Relaxed structures from a DFT study of Zn on Ga's site at the Ga core of the Lomer edge dislocation in GaAs (F-43m)

They can include metastable forms and reference structures, such as a clean host or a free molecule. Learned potentials proposed many of the starting structures, and made any amorphous part.

The defect in the dipole's cell (As280Ga279Zn, charge -1), relaxed in r2SCAN:
560
Lattice="19.9079 -20.1493 -2.0116 19.9108 20.1493 1.9971 0 0 16.0337" pbc="T T T"
Ga 19.945 -18.014 -0.015
As 22.038 -16.569 -0.01
As 18.073 -16.513 -0.008
Ga 20.439 -12.253 -0.008
Ga 24.43 -12.288 -0.01
Ga 16.542 -12.14 -0.005
Ga 12.629 -11.977 -0.005
As 26.511 -10.885 -0.01
As 18.531 -10.754 -0.006
As 22.452 -10.813 -0.009
As 10.614 -10.672 -0.004
As 14.636 -10.676 -0.005
Ga 8.627 -6.671 -0.004
Ga 12.593 -6.671 -0.005
Ga 16.494 -6.563 -0.006
Ga 20.366 -6.476 -0.008
Ga 24.379 -6.469 -0.01
Ga 28.473 -6.376 -0.011
Ga 32.59 -6.376 -0.012
As 10.611 -5.359 -0.004
As 6.722 -5.221 -0.006
As 14.501 -5.223 -0.004
As 18.353 -5.037 -0.007
As 22.317 -5.028 -0.008
As 26.358 -4.975 -0.01
As 34.698 -4.974 -0.014
As 30.529 -4.853 -0.012
Ga 9.389 -1.235 -0.006
Ga 11.825 -1.236 -0.005
Ga 1.523 -0.78 -0.019
Ga 5.532 -0.823 -0.01
Ga 15.672 -0.82 -0.007
Ga 19.689 -0.742 -0.007
Ga 23.727 -0.699 -0.009
Ga 37.331 -0.702 -0.021
Ga 27.821 -0.62 -0.011
Ga 33.241 -0.62 -0.014
As 19.551 -19.406 1.997
Ga 22.254 -15.15 1.996
Ga 18.29 -15.1 1.997
As 20.327 -13.675 1.996
As 24.343 -13.74 1.995
As 16.476 -13.519 1.998
Ga 18.529 -9.361 1.998
Ga 22.454 -9.368 1.995
Ga 26.502 -9.395 1.994
Ga 10.612 -9.329 2
Ga 14.623 -9.33 1.999
As 8.603 -8.014 2.001
As 12.62 -8.013 1.999
As 16.576 -7.932 1.999
As 20.47 -7.9 1.996
As 24.464 -7.929 1.995
As 28.513 -7.875 1.993
Ga 10.609 -4.027 2
Ga 6.836 -3.861 1.999
Ga 14.381 -3.861 1.999
Ga 18.157 -3.624 1.997
Ga 22.129 -3.596 1.996
Ga 26.223 -3.519 1.994
Ga 34.838 -3.52 1.991
Ga 30.535 -3.359 1.993
As 8.785 -2.511 1.999
As 12.434 -2.51 2
As 5.11 -2.215 2
As 16.106 -2.213 1.998
As 20.046 -2.148 1.997
As 24.058 -2.118 1.995
As 36.993 -2.119 1.988
As 28.225 -2.023 1.994
As 32.832 -2.024 1.991
Ga 8.171 1.906 1.999
Ga 13.044 1.912 1.998
Ga 4.042 2.084 1.992
Ga 17.177 2.098 1.997
Ga 21.191 2.146 1.996
Ga 25.129 2.205 1.996
Ga 35.925 2.203 1.988
Ga 28.794 2.681 1.993
Ga 32.261 2.68 1.991
As 10.615 3.106 2
As 6.233 3.466 2
As 14.99 3.466 1.998
As 19.096 3.583 1.997
As 23.068 3.636 1.996
As 26.77 3.932 1.994
As 34.283 3.932 1.992
As 30.527 4.277 1.993
Ga 8.603 7.718 2.002
Ga 12.636 7.719 2
Ga 16.711 7.865 1.998
Ga 20.702 7.9 1.997
Ga 24.596 8.008 1.995
Ga 28.51 8.171 1.994
As 10.619 9.245 2.001
As 14.632 9.265 1.999
As 18.688 9.335 1.998
As 22.61 9.395 1.995
As 26.503 9.471 1.994
Ga 24.641 13.584 1.997
Ga 16.768 13.678 2.001
Ga 20.771 13.673 2
As 18.817 15.115 1.999
As 22.785 15.103 1.998
Ga 19.945 -18.014 4.009
As 22.038 -16.569 4.002
As 18.074 -16.513 4.002
Ga 20.439 -12.253 4.002
Ga 24.43 -12.288 4
Ga 16.543 -12.141 4.002
Ga 12.629 -11.978 4.004
As 26.511 -10.885 3.998
As 18.531 -10.754 4.002
As 22.452 -10.813 3.999
As 10.614 -10.672 4.004
As 14.636 -10.676 4.002
Ga 8.627 -6.672 4.005
Ga 12.593 -6.672 4.004
Ga 16.494 -6.563 4.003
Ga 20.366 -6.476 4.001
Ga 24.379 -6.469 3.999
Ga 28.472 -6.377 3.998
Ga 32.588 -6.378 3.997
As 10.61 -5.359 4.005
As 6.722 -5.222 4.005
As 14.5 -5.223 4.004
As 18.353 -5.037 4.001
As 22.317 -5.028 4
As 26.358 -4.975 3.998
As 34.696 -4.976 3.996
As 30.529 -4.854 3.997
Ga 9.389 -1.237 4.004
Ga 11.825 -1.236 4.005
Ga 1.533 -0.752 4.009
Ga 5.539 -0.827 4.007
Ga 15.672 -0.821 4.002
Ga 19.689 -0.742 4.001
Ga 23.728 -0.699 4
Ga 37.326 -0.703 3.995
Ga 27.821 -0.621 3.998
Ga 33.238 -0.621 3.997
As 7.74 0.528 4.006
As 13.476 0.53 4.003
As 3.667 0.693 4.008
As 17.551 0.694 4.001
As 21.584 0.744 4
As 25.623 0.817 4
As 35.431 0.816 3.994
As 29.284 1.344 3.998
As 31.772 1.343 3.997
Ga 10.615 4.632 4.004
Ga 6.398 4.904 4.006
Ga 14.83 4.909 4.003
Ga 18.883 5.007 4.001
Ga 22.851 5.053 4
Ga 26.68 5.305 3.998
Ga 34.373 5.304 3.996
Ga 30.528 5.577 3.997
As 8.58 6.212 4.005
As 12.651 6.213 4.003
As 16.794 6.41 4.002
As 20.813 6.475 4.001
As 24.665 6.629 3.999
As 28.517 6.836 3.998
As 32.536 6.837 3.996
Ga 10.621 10.749 4.005
Ga 14.644 10.754 4.004
Ga 18.688 10.78 4.003
Ga 22.611 10.788 4
Ga 26.514 10.815 4
As 16.677 12.215 4.004
As 20.669 12.245 4.002
As 24.564 12.213 4
As 12.633 12.274 4.004
Ga 19.012 16.547 4.002
Ga 22.972 16.519 4
As 21.086 17.998 4.006
As 19.555 -19.41 6.012
Ga 22.253 -15.153 6.013
Ga 18.288 -15.096 6.007
As 20.328 -13.675 6.005
As 24.344 -13.741 6.004
As 16.475 -13.517 6.005
Ga 18.528 -9.362 6.006
Ga 22.454 -9.369 6.004
Ga 26.502 -9.395 6.003
Ga 10.612 -9.329 6.009
Ga 14.624 -9.332 6.007
As 8.604 -8.014 6.01
As 12.621 -8.014 6.008
As 16.576 -7.933 6.007
As 20.47 -7.9 6.005
As 24.464 -7.93 6.003
As 28.513 -7.875 6.002
Ga 10.609 -4.026 6.009
Ga 6.836 -3.861 6.011
Ga 14.381 -3.861 6.008
Ga 18.156 -3.624 6.006
Ga 22.129 -3.596 6.004
Ga 26.223 -3.519 6.003
Ga 34.838 -3.521 6.002
Ga 30.535 -3.36 6.002
As 8.785 -2.511 6.009
As 12.435 -2.51 6.009
As 5.11 -2.215 6.014
As 16.107 -2.213 6.006
As 20.046 -2.148 6.005
As 24.058 -2.118 6.004
As 36.993 -2.119 6.001
As 28.226 -2.023 6.003
As 32.832 -2.024 6.002
Ga 8.171 1.906 6.013
Ga 13.044 1.911 6.007
Ga 4.042 2.084 6.023
Ga 17.177 2.098 6.005
Ga 21.191 2.146 6.005
Ga 25.129 2.205 6.005
Ga 35.925 2.203 6.001
Ga 28.794 2.681 6.002
Ga 32.261 2.68 6.002
As 10.615 3.106 6.009
As 6.233 3.466 6.012
As 14.99 3.466 6.007
As 19.096 3.583 6.006
As 23.068 3.636 6.005
As 26.77 3.932 6.003
As 34.283 3.932 6.001
As 30.527 4.277 6.002
Ga 8.602 7.718 6.008
Ga 12.635 7.717 6.008
Ga 16.71 7.864 6.007
Ga 20.702 7.898 6.005
Ga 24.597 8.007 6.003
Ga 28.512 8.169 6.002
As 10.618 9.244 6.008
As 14.63 9.263 6.007
As 18.688 9.333 6.007
As 22.61 9.393 6.004
As 26.505 9.468 6.003
Ga 24.641 13.584 6.003
Ga 16.766 13.676 6.007
Ga 20.771 13.67 6.006
As 18.82 15.117 6.006
As 22.783 15.107 6.005
Ga 19.937 -18.026 8.039
As 22.041 -16.577 8.011
As 18.075 -16.511 8.005
Ga 20.439 -12.255 8.01
Ga 24.432 -12.289 8.009
Ga 16.543 -12.143 8.011
Ga 12.63 -11.978 8.012
As 26.512 -10.885 8.007
As 18.531 -10.755 8.011
As 22.453 -10.815 8.008
As 10.614 -10.673 8.013
As 14.637 -10.677 8.011
Ga 8.627 -6.671 8.015
Ga 12.593 -6.672 8.012
Ga 16.495 -6.564 8.011
Ga 20.366 -6.477 8.009
Ga 24.379 -6.469 8.007
Ga 28.473 -6.377 8.006
Ga 32.59 -6.376 8.006
As 10.611 -5.36 8.013
As 6.722 -5.221 8.016
As 14.501 -5.223 8.012
As 18.353 -5.037 8.01
As 22.317 -5.028 8.009
As 26.358 -4.975 8.007
As 34.698 -4.975 8.007
As 30.529 -4.854 8.006
Ga 9.389 -1.235 8.015
Ga 11.825 -1.236 8.014
Ga 1.523 -0.78 8.037
Ga 5.532 -0.823 8.024
Ga 15.672 -0.82 8.011
Ga 19.689 -0.742 8.01
Ga 23.727 -0.699 8.008
Ga 37.331 -0.702 8.011
Ga 27.821 -0.62 8.007
Ga 33.24 -0.62 8.007
As 7.74 0.529 8.018
As 13.477 0.53 8.012
As 3.659 0.693 8.03
As 17.551 0.694 8.01
As 21.584 0.744 8.009
As 25.622 0.817 8.009
As 35.433 0.816 8.005
As 29.284 1.344 8.007
As 31.772 1.342 8.006
Ga 10.618 4.633 8.013
Ga 6.405 4.911 8.014
Ga 14.831 4.909 8.011
Ga 18.884 5.007 8.01
Ga 22.85 5.053 8.009
Ga 26.68 5.306 8.007
Ga 34.373 5.305 8.005
Ga 30.527 5.576 8.006
As 8.584 6.216 8.012
As 12.653 6.214 8.012
As 16.795 6.41 8.011
As 20.813 6.475 8.01
As 24.665 6.63 8.008
As 28.517 6.836 8.007
As 32.536 6.837 8.005
Ga 10.621 10.748 8.013
Ga 14.644 10.753 8.011
Ga 18.688 10.78 8.01
Ga 22.611 10.788 8.008
Ga 26.514 10.815 8.007
As 16.676 12.215 8.011
As 20.669 12.245 8.009
As 24.564 12.213 8.006
As 12.633 12.274 8.013
Ga 19.012 16.547 8.011
Ga 22.972 16.519 8.01
As 21.086 17.998 8.006
As 19.578 -19.436 10.013
Ga 22.255 -15.155 10.013
Ga 18.29 -15.102 10.014
As 20.329 -13.677 10.013
As 24.345 -13.741 10.012
As 16.477 -13.519 10.015
Ga 18.529 -9.362 10.015
Ga 22.454 -9.37 10.012
Ga 26.503 -9.395 10.011
Ga 10.612 -9.329 10.017
Ga 14.624 -9.332 10.015
As 8.603 -8.014 10.018
As 12.621 -8.015 10.016
As 16.576 -7.933 10.015
As 20.47 -7.901 10.013
As 24.465 -7.93 10.012
As 28.514 -7.874 10.011
Ga 10.609 -4.026 10.017
Ga 6.829 -3.853 10.02
Ga 14.382 -3.862 10.016
Ga 18.157 -3.624 10.014
Ga 22.129 -3.596 10.013
Ga 26.224 -3.519 10.011
Ga 34.85 -3.512 10.01
Ga 30.538 -3.357 10.01
As 8.784 -2.51 10.018
As 12.436 -2.512 10.016
As 5.102 -2.211 10.028
As 16.107 -2.213 10.015
As 20.047 -2.148 10.014
As 24.058 -2.118 10.012
As 37.005 -2.118 10.016
As 28.226 -2.022 10.011
As 32.835 -2.024 10.01
Ga 8.181 1.912 10.02
Ga 13.045 1.913 10.016
Ga 4.066 2.094 10.045
Ga 17.177 2.099 10.014
Ga 21.191 2.146 10.013
Ga 25.129 2.206 10.013
Ga 35.928 2.205 10.011
Ga 28.792 2.682 10.011
Ga 32.261 2.68 10.011
As 10.62 3.108 10.016
As 6.247 3.476 10.015
As 14.992 3.466 10.016
As 19.097 3.583 10.015
As 23.068 3.636 10.014
As 26.769 3.932 10.011
As 34.283 3.931 10.009
As 30.527 4.277 10.01
Ga 8.604 7.719 10.018
Ga 12.637 7.719 10.017
Ga 16.711 7.865 10.015
Ga 20.703 7.9 10.014
Ga 24.596 8.008 10.012
Ga 28.51 8.171 10.011
As 10.62 9.245 10.017
As 14.632 9.265 10.017
As 18.689 9.335 10.016
As 22.61 9.395 10.013
As 26.503 9.471 10.012
Ga 24.641 13.584 10.009
Ga 16.768 13.678 10.013
Ga 20.771 13.674 10.011
As 18.817 15.115 10.013
As 22.785 15.104 10.012
Ga 19.936 -18.026 11.987
As 22.041 -16.577 12.015
As 18.075 -16.51 12.022
Ga 20.439 -12.255 12.016
Ga 24.432 -12.289 12.015
Ga 16.543 -12.143 12.019
Ga 12.63 -11.978 12.02
As 26.512 -10.885 12.015
As 18.531 -10.755 12.019
As 22.453 -10.815 12.016
As 10.614 -10.672 12.021
As 14.637 -10.677 12.02
Ga 8.626 -6.67 12.022
Ga 12.593 -6.672 12.02
Ga 16.494 -6.564 12.019
Ga 20.366 -6.477 12.017
Ga 24.379 -6.469 12.015
Ga 28.474 -6.376 12.015
Ga 32.593 -6.373 12.014
As 10.611 -5.36 12.021
As 6.721 -5.22 12.022
As 14.501 -5.223 12.02
As 18.353 -5.037 12.018
As 22.318 -5.028 12.017
As 26.359 -4.975 12.015
As 34.701 -4.972 12.013
As 30.531 -4.853 12.014
Ga 9.398 -1.234 12.021
Ga 11.83 -1.239 12.021
Ga 5.536 -0.792 12.024
Ga 15.673 -0.82 12.019
Zn 1.585 -0.742 12.028
Ga 19.689 -0.742 12.018
Ga 23.727 -0.699 12.017
Ga 37.359 -0.673 12.012
Ga 27.819 -0.62 12.015
Ga 33.243 -0.618 12.013
As 7.758 0.533 12.023
As 13.478 0.531 12.02
As 3.674 0.713 12.025
As 17.552 0.694 12.018
As 21.584 0.744 12.017
As 25.621 0.817 12.017
As 35.431 0.811 12.011
As 29.281 1.345 12.015
As 31.77 1.34 12.014
Ga 10.62 4.634 12.021
Ga 6.408 4.911 12.023
Ga 14.832 4.91 12.02
Ga 18.884 5.008 12.018
Ga 22.85 5.054 12.018
Ga 26.68 5.306 12.016
Ga 34.373 5.304 12.013
Ga 30.527 5.577 12.014
As 8.586 6.217 12.022
As 12.654 6.215 12.021
As 16.795 6.411 12.02
As 20.813 6.476 12.018
As 24.665 6.63 12.016
As 28.517 6.836 12.015
As 32.536 6.837 12.013
Ga 10.622 10.75 12.022
Ga 14.648 10.758 12.021
Ga 18.69 10.785 12.019
Ga 22.609 10.793 12.017
Ga 26.512 10.818 12.017
As 16.68 12.222 12.022
As 24.562 12.218 12.017
As 12.635 12.276 12.022
As 20.669 12.252 12.019
Ga 22.946 16.536 12.009
Ga 19.043 16.563 12.003
As 21.076 18.01 12.04
As 19.555 -19.41 14.015
Ga 22.253 -15.153 14.012
Ga 18.288 -15.096 14.021
As 20.328 -13.675 14.022
As 24.344 -13.74 14.02
As 16.475 -13.516 14.026
Ga 18.528 -9.362 14.023
Ga 22.454 -9.369 14.02
Ga 26.503 -9.395 14.019
Ga 10.612 -9.329 14.025
Ga 14.624 -9.331 14.024
As 8.603 -8.014 14.026
As 12.621 -8.014 14.024
As 16.576 -7.933 14.024
As 20.47 -7.9 14.022
As 24.464 -7.93 14.02
As 28.514 -7.874 14.019
Ga 10.608 -4.026 14.025
Ga 6.829 -3.853 14.024
Ga 14.382 -3.862 14.025
Ga 18.157 -3.624 14.022
Ga 22.129 -3.596 14.021
Ga 26.224 -3.518 14.019
Ga 34.85 -3.512 14.016
Ga 30.538 -3.357 14.018
As 8.784 -2.51 14.023
As 12.436 -2.512 14.027
As 5.103 -2.211 14.02
As 16.107 -2.213 14.023
As 20.047 -2.148 14.022
As 24.058 -2.118 14.021
As 37.005 -2.117 14.007
As 28.226 -2.022 14.019
As 32.835 -2.024 14.016
Ga 8.181 1.912 14.026
Ga 13.045 1.913 14.024
Ga 4.067 2.095 14.005
Ga 17.178 2.099 14.022
Ga 21.19 2.146 14.021
Ga 25.128 2.206 14.021
Ga 35.928 2.205 14.011
Ga 28.792 2.682 14.019
Ga 32.261 2.68 14.016
As 10.62 3.109 14.026
As 6.248 3.477 14.031
As 14.992 3.467 14.024
As 19.097 3.583 14.023
As 23.067 3.637 14.022
As 26.769 3.932 14.02
As 34.283 3.931 14.017
As 30.526 4.277 14.018
Ga 8.604 7.719 14.027
Ga 12.637 7.72 14.025
Ga 16.712 7.867 14.024
Ga 20.702 7.901 14.022
Ga 24.595 8.009 14.02
Ga 28.51 8.171 14.019
As 10.62 9.245 14.026
As 14.633 9.266 14.025
As 18.689 9.337 14.023
As 22.609 9.397 14.021
As 26.503 9.471 14.02
Ga 24.633 13.594 14.02
Ga 16.78 13.691 14.024
Ga 20.771 13.684 14.022
As 18.826 15.136 14.022
As 22.78 15.119 14.021
As 7.74 0.529 16.028
As 13.477 0.53 16.027
As 3.66 0.694 16.019
As 17.551 0.694 16.026
As 21.584 0.744 16.026
As 25.622 0.817 16.025
As 35.433 0.816 16.018
As 29.283 1.344 16.023
As 31.772 1.342 16.021
Ga 10.619 4.634 16.03
Ga 6.406 4.911 16.032
Ga 14.831 4.91 16.028
Ga 18.884 5.008 16.027
Ga 22.85 5.054 16.026
Ga 26.679 5.306 16.024
Ga 34.373 5.305 16.021
Ga 30.527 5.577 16.022
As 8.585 6.216 16.032
As 12.653 6.215 16.029
As 16.795 6.411 16.028
As 20.813 6.476 16.026
As 24.665 6.63 16.024
As 28.517 6.836 16.023
As 32.536 6.837 16.022
Ga 10.622 10.75 16.03
Ga 14.648 10.758 16.028
Ga 18.69 10.785 16.028
Ga 22.609 10.793 16.025
Ga 26.512 10.818 16.024
As 16.68 12.222 16.026
As 24.562 12.218 16.023
As 12.634 12.276 16.029
As 20.669 12.252 16.025
Ga 22.949 16.534 16.034
Ga 19.042 16.563 16.041
As 21.078 18.008 16.007
